VCrNi10 (space group C2/m) by DFT (r2SCAN) (remark: doubtful) -> energy of mixing ΔE_mix (reference states: CrNi5 and VNi5, both in space group Cmmm) -1.344 meV/atom, Poisson's ratio ν_H in the Hill approximation 0.284, polycrystalline longitudinal sound velocity 6.243 km/s, transverse acoustic velocity v_T in polycrystalline form 3.431 km/s, Debye temperature derived from elastic moduli 514.9 K